Within HSE06 on r2SCAN geometries, an O atom (bonded to 3 Ga; 2.82 Å from the defect) at an O vacancy with one H 2.4 Å away (charge -1; as H on metal; the missing O was bonded to 3 Ga; the metals nearest to the vacant site are Ga at 1.5 Å, Ga at 1.7 Å, Ga at 2.1 Å, Ga at 3.1 Å and Zn at 3.4 Å) in a-Ga-Zn-O (cation ratio Ga:Zn = 5:1) (remark: such values missed their lab check; a learned potential made the glass; metals trap two of the electrons) is found to have a C_Q(¹⁷O) of 5.42 MHz. Within rev-vdW-DF2, the reaction Rh(EtCp)(cod)* → Rh(cod)* + (EtCp)* on Rh(211) precovered with 7.9 NH per nm² (1.78 nm² cell, cod: 1,5-cyclooctadiene) (remark: this method missed its lab check on clean surfaces' barriers; only an estimate, as no saddle converged) is found to have an activation energy (Ea) relative to the adsorbed reactant state of 1.09 eV. substitutional Sn on the Si site at the Si-terminated CoSi2(111)/β-Si3N4(0001) coincidence interface (one solute atom per 0.49 nm², matched at 4:1 surface cells, rotated by 0°, Si3N4 strained by -1.2% and -1.2%) was studied in DFT-r2SCAN (remark: not checked against measurements; an idealized interface, with no sites tried inside the Si3N4; depends on the coverage, as the cell is narrow), where its segregation energy at the most stable site, relative to a substitutional site in bulk CoSi2 (negative = favorable segregation) equals -0.19 eV. Within r2SCAN + harmonic transition-state theory, a Si dangling bond (backed by three C) near the interface of nitrided SiO2 on the polar faces of 4H-SiC (0.7 Å into the 4H-SiC from interface 1, the Si face, (0001), of 4H-SiC against nitrided SiO2, total charge 0, reaction: Si-H + HCl → Si-Cl + H2) (remark: one path at one site in one model; the products have a lower arrangement; only H's modes are counted; no tunnelling; not checked against measurements) is found to have a KIE (kH/kD) of the reverse reaction at 125 °C of 2.9 and a KIE (kH/kD) of the reverse reaction at 400 °C of 2.3. Within RPBE//rev-vdW-DF2, the bond-breaking step that turns adsorbed (CH3)3CNH2 into adsorbed (CH3)3CNH plus hydrogen adatom on Hf/N-terminated HfN(100) (remark: the barrier may be too low, as DFT didn't follow the whole path) is found to have an activation energy (Ea) relative to the adsorbed reactant state of 1.08 eV and a transition-state energy relative to the gas-phase reactant of 0.79 eV. Within G0W0@r2SCAN + r2SCAN relaxation energies, a gold dopant on a scandium site in cubic Sc2O3 (space group Ia-3) (on the 24d site with 6 O neighbours at a mean 2.12 Å) (remark: spin-orbit coupling matters here, and is left out; less sure for a partly filled d or f shell; the host's gap may be too narrow; not converged with the cell's size; not checked against measurements) is found to have a transition level (0/2−) above Ev of 3.18 eV. A free-standing [100] nanowire (d = 0.83 nm) of Al2Au (space group Fm-3m) (18 atoms per repeat, as Al12Au6) was studied in RPBE on rescaled r2SCAN geometries (remark: not checked against measurements), where its formation energy per atom relative to the parent bulk crystal at 0 K equals 0.642 eV/atom and its excess energy normalized by the nominal surface area at 0 K equals 1.15 J m-2. An O atom (bonded to 3 In and 1 Ga; 3.16 Å from the defect) at an O vacancy holding two H (charge 0; as two H on metals; the missing O was bonded to 3 In; nearest metals In at 1.9 Å, In at 2.1 Å, In at 2.3 Å, In at 3.1 Å and Ga at 3.4 Å) in amorphous In-Ga-Zn oxide (In:Ga:Zn = 2:1:1) was studied in LAK on r2SCAN geometries (remark: such values missed their lab check; a learned potential made the glass), where its C_Q(¹⁷O) equals -2.26 MHz. Within harmonic transition-state theory on r2SCAN+rVV10//rev-vdW-DF2, dissociation of adsorbed Ru(dmbd)(CO)3 into adsorbed Ru(CO)3 and adsorbed dmbd on Ru(0001) carrying 3.8 preadsorbed CO per nm² (1.59 nm² cell, dmbd: 2,3-dimethylbutadiene) (remark: the same calculation in rev-vdW-DF2 missed its lab check on clean surfaces' barriers; the barrier may be far too high, as the top wasn't joined to the reactant; no saddle, as the path falls straight to the products; may be too fast, as any rise to the separated fragments isn't counted) is found to have a log10 of the reactive sticking probability at 300 °C, assuming no blocking by the layer of 0.0. Ga migration by the vacancy mechanism in RuAl (space group Pm-3m) (on Al's site, paired with a vacancy of Al, rich limits set by the pure elements or spontaneous vacancies, ignoring other compounds) was studied in PBEsol on r2SCAN geometries (remark: the same calculation in r2SCAN missed its lab check; a structure wasn't relaxed in its final electronic state; an upper bound; the vacancy wasn't relaxed in its final electronic state; diffusion in real samples may be far faster), where its activation energy of diffusion with equilibrium vacancies, Ru-rich equals 5.65 eV and its activation energy of diffusion with equilibrium vacancies, Al-rich equals 6.90 eV. Within DFT-HSE06, a defect pair of a beryllium dopant on an aluminum site and an aluminum vacancy defect in wurtzite AlN (space group P6_3mc) (charge -1, spin 3/2, about Cs symmetry, nucleus: N with 3 Al at 1.85 to 1.86 Å, 3.47 Å from the atom with the most spin, mean of 2 alike) (remark: a state with opposed spins is lower; the ground state is unsure) is found to have a net p-electron spin within the atom's projector augmented-wave sphere of 0.358 electrons. Within DFT-r2SCAN, a free-standing 1.17 nm thick (001) film of TaAs (space group I41md) (8 atomic layers, unlike faces with the top one Ta-terminated, with 8.4 N atoms/nm² adsorbed in an ordered layer on the top face, 300 K, current along the more conductive in-plane <100> axis) (remark: not checked against measurements; for the clean film: a lower magnetic state may have been missed; for the clean film: magnetic here, unlike the bulk, perhaps spuriously) is found to have a fraction of the adsorbate-free film's ballistic conductance along the same lattice direction of 1.36. Within DFT-r2SCAN, an O atom (bonded to 1 In, 1 Ga and 2 Zn; to 1 Ga and 2 Zn without the defect; 3.62 Å from the defect) at interstitial H (charge -1; as a hydroxyl; nearest metals Zn at 2.5 Å, Zn at 2.6 Å, Ga at 2.7 Å, In at 2.9 Å and Zn at 3.0 Å) in amorphous indium gallium zinc oxide with an atomic ratio of In:Ga:Zn = 1:1:2 (remark: such values missed their lab check; a learned potential made the glass; metals trap two of the electrons, and in HSE06 such forms are almost never as stable as charge +1; includes a lasting rearrangement of the glass) is found to have a C_Q(¹⁷O) of -2.20 MHz and an electric-field-gradient (EFG) asymmetry η of 0.83. Within r2SCAN+rVV10, iPrOH adsorbed on hydroxylated monoclinic HfO2(-111), with 2.3 terminal OH, 2.3 bridging OH and 2.3 H2O per nm² (coverage 0.76 per nm², intact) (remark: not checked against measurements) is found to have an adsorption energy, defined as E(adsorbate/surface) − E(surface) − E(free adsorbate) of -1.30 eV. A defect pair of a chlorine dopant on an oxygen site and a fluorine dopant on an oxygen site in sapphire (Al2O3) (charge +1, spin 1/2, about C1 symmetry, nucleus: Al with 4 O at 1.77 to 2.01 Å and 1 Cl at 2.18 Å, 2.56 Å from the atom with the most spin) was studied in r2SCAN on HSE06 geometries (remark: this charge is never the stable one; the sign means little, as η is near 1), where its ²⁷Al nuclear quadrupole coupling constant (NQCC) equals -6.24 MHz. The recoil ejection of MoO from the surface of single-layer MoS2 in which S has been replaced by O at a density of 8.6 per square nanometre (kick along the outward normal to the group MoO as a whole with ligands that it shared with its neighbours, which has 3 Mo-S, 2 Mo-O and 2 O-Mo bonds to the surface and whose Mo lies 1.63 Å below the highest atom, 1.40 nm² cell at 0 K, one trajectory after a recoil of 18.8 eV) was studied in r2SCAN molecular dynamics, where its instantaneous restoring force experienced by the MoO moiety at time 9.37 fs equals 8.67 eV/Å, its instantaneous restoring force experienced by the MoO moiety at time 19.89 fs equals 4.15 eV/Å, its instantaneous restoring force experienced by the MoO moiety at time 30.86 fs equals 1.11 eV/Å, its instantaneous restoring force experienced by the MoO moiety at time 42.6 fs equals 2.91 eV/Å, its instantaneous restoring force experienced by the MoO moiety at time 55.1 fs equals 4.35 eV/Å and its instantaneous restoring force experienced by the MoO moiety at time 68.93 fs equals 4.71 eV/Å. Within binary-encounter-Bethe (BEB) theory on G0W0 levels//ωB97X-D3(BJ), gaseous Ge(GeH3)Cl3 (name: trichloro(germyl)germane) (remark: not checked against measurements) is found to have an electron ionization (EI) cross-section peak energy of 64 eV. A Zn atom (bonded to 4 O; 3.62 Å from the defect) at an O vacancy holding one H (charge +1; as H on metal; the missing O was bonded to 2 Ga and 1 Zn; nearest metals Zn at 1.9 Å, Ga at 2.0 Å, Ga at 2.4 Å, Zn at 3.2 Å and Ga at 3.3 Å) in a-Ga-Zn-O (cation ratio Ga:Zn = 1:2) was studied in DFT-r2SCAN (remark: such values missed their lab check; a learned potential made the glass; the sign means little, as η is near 1), where its QCC C_Q for Zn-67 equals 14.0 MHz and its electric-field-gradient (EFG) asymmetry η equals 0.97. An iron interstitial in polar orthorhombic ZrO2 (with the pure elements as reservoirs) was studied in DFT-HSE06 (remark: a lower state may be missing; a hybrid suits this metal reservoir poorly; not checked against measurements), where its defect formation energy of the 0 charge state for EF at the valence band edge equals 4.10 eV, its defect formation energy of the -1 charge state for EF at the valence band edge equals 8.70 eV and its defect formation energy of the -2 charge state for EF at the valence band edge equals 13.81 eV. Within LAK on r2SCAN geometries, an O atom (bonded to 2 Ga and 1 Zn; 2.88 Å from the defect) at an O vacancy holding one H (charge -1; as H on metal; the missing O was bonded to 1 Ga and 3 Zn; nearest metals Ga at 1.6 Å, Zn at 1.8 Å, Zn at 2.1 Å, Zn at 2.7 Å and Ga at 3.2 Å) in amorphous Ga-Zn oxide (Ga:Zn = 1:5) (remark: such values missed their lab check; a learned potential made the glass; metals trap two of the electrons, and in HSE06 such forms are almost never as stable as charge +1) is found to have a C_Q(¹⁷O) of 5.57 MHz. Within RPBE//rev-vdW-DF2, the reaction AlH3(N(CH3)3)* → AlH2(N(CH3)3)* + H* on Al/Cu-terminated θ-CuAl2(101) (remark: this method puts whole depositions too far uphill; a bond is so stretched that an adsorbate may be little more than its pieces) is found to have a ΔrE for separately adsorbed species of -0.44 eV. Within HSE06 (partly with r2SCAN force constants) + T-matrix and Boltzmann transport, a strontium dopant on an indium site in ZB InP (charge -1, no free-carrier scattering, 1e20 defects/cm³) (remark: the same calculation in r2SCAN missed its lab check on dopants that give free carriers; the defect's scattering is probably a little low) is found to have a lattice thermal conductivity at 300 K with defect scattering from force-constant changes only of 23.6 W m⁻¹ K⁻¹. a near-interface Si vacancy in Si2N2O/Si(001) (9.0 Å into the Si from interface 2, at a site bonded to 4 Si, Fermi level at the VBM of Si, against Si) was studied in HISS (remark: one site in one model; not checked against measurements), where its E^f (q = +2) equals 4.17 eV. Within DFT-PBEsol, interstitial N at the coincidence interface of Si-terminated NiSi2(111) with O-terminated α-quartz SiO2(0001) (one solute atom per 0.88 nm², matched at 7:4 surface cells, rotated by 19.1°, SiO2 strained by 2.4% and 2.4%) (remark: not checked against measurements; an idealized interface, with no sites tried inside the SiO2; the partner has distorted) is found to have an energy of the solute at its most stable segregation site minus that at an interstitial site in bulk NiSi2 of -2.53 eV. An O atom (bonded to 2 In and 2 Zn; 2.53 Å from the defect) at an O vacancy holding one H (charge -1; as H on metal; the missing O was bonded to 1 In and 3 Zn; nearest metals In at 1.5 Å, Zn at 1.8 Å, Zn at 1.9 Å, Zn at 2.2 Å and In at 3.3 Å) in a-In-Zn-O (cation ratio In:Zn = 1:3) was studied in DFT-r2SCAN (remark: not checked against measurements; a learned potential made the glass; it may ionize in a larger cell; metals trap two of the electrons, and in HSE06 such forms are almost never as stable as charge +1; without the cell's charged background, about 0.2 eV higher per unit of positive charge; with the core hole its sign may differ), where its initial-state O 1s binding energy relative to the average for oxygen in the defect-free film equals 0.11 eV and its change in the atom's initial-state O 1s binding energy on introducing the defect equals -0.21 eV. Within HSE06 on r2SCAN geometries, an O atom (bonded to 2 In and 2 Zn; 2.63 Å from the defect) at an O vacancy with one H 2.3 Å away (charge -1; as H on metal; the missing O was bonded to 2 In and 1 Zn; the metals nearest to the vacant site are In at 1.6 Å, In at 1.8 Å, Zn at 2.3 Å, Zn at 2.8 Å and Zn at 3.3 Å) in amorphous indium gallium zinc oxide with an atomic ratio of In:Ga:Zn = 2:1:2 (remark: such values missed their lab check; a learned potential made the glass; metals trap two of the electrons, and in HSE06 such forms are almost never as stable as charge +1) is found to have a C_Q(¹⁷O) of 1.55 MHz. Within RPBE at r2SCAN's lattice, a defect pair of a boron dopant on a magnesium site and an oxygen vacancy defect in B1 MgO (charge +2, Cs symmetry, local vibrational mode: the highest of 4) (remark: its lab check passed, but had no case like this) is found to have a harmonic frequency of 1130 cm^-1. the reaction Ti(CH3)(NH2)Cp2* → Ti(CH3)Cp2* + NH2* on N/Ti-terminated TiN(100) was studied in harmonic transition-state theory on optB88-vdW//rev-vdW-DF2 (remark: the same calculation in rev-vdW-DF2 missed its lab check on barriers; the barrier may be too low, as DFT didn't follow the whole path), where its 200 °C forward rate constant, log10(k/s⁻¹) equals 2.1, its 300 °C forward rate constant, log10(k/s⁻¹) equals 4.2, its 400 °C forward rate constant, log10(k/s⁻¹) equals 5.7 and its log₁₀(k_−1/s⁻¹), reverse step, per site with θ = 1 for each reacting adsorbate, T = 300 °C equals 2.8. Within r2SCAN with HSE06 band edges, a chromium interstitial in Zn7MgSe8 (space group F-43m) (an ordered alloy) (remark: a lower state may be missing) is found to have a ZPL (e⁻ capture at q = +2) of 1.65 eV, a lattice reorganization energy λ (e⁻ capture, initial q = +2) of 0.48 eV and a PL band width W(300 K) for electron capture by the +2 state of 0.38 eV. Within PW6B95-D3(BJ) on a saddle from the learned potential OrbMol-v2, the gas-phase protolysis RuCl3I + HI → RuCl2I2 + HCl (remark: not checked against measurements; DFT didn't confirm this saddle; a ground state's spin is unsure) is found to have a relative electronic energy ΔE of the singlet TS (separated reactants as zero) of 28.7 kJ mol⁻¹. a short-circuited Pt(111)/wurtzite Al0.67Sc0.33N(0001)/Pt(111) capacitor (8 cation planes thick, ordered alloy with zigzag chains of the rarer cation, fcc Pt strained to fit the film, abrupt single-domain model, with Al in place of the metal of the electrode's first plane at its top interface, polarized toward the top interface, at the interface that the polarization points away from) was studied in r2SCAN+rVV10 (remark: not checked against measurements; an electrode reconstructed), where its vertical distance between the outermost film cations and the electrode's surface plane equals 2.56 Å, its Δz_buckling (first electrode layer) equals 0.40 Å, its Bader charge summed over the near half of the electrode, per interface area equals 0.22 e/nm², its average net Bader charge of the outermost N in the film equals -1.83 e and its maximum height of the film's N atoms above its outermost cation plane equals 0.49 Å. An O atom (bonded to 1 In and 2 Ga; 2.97 Å from the defect) at an O vacancy (charge +2; the missing O was bonded to 1 In and 2 Ga; nearest metals Ga at 2.2 Å, In at 2.3 Å, Ga at 2.7 Å, Ga at 2.9 Å and Ga at 3.3 Å) in amorphous In-Ga oxide (In:Ga = 1:5) was studied in DFT-r2SCAN (remark: such values missed their lab check; a learned potential made the glass), where its C_Q(¹⁷O) equals 3.68 MHz and its electric-field-gradient (EFG) asymmetry η equals 0.83.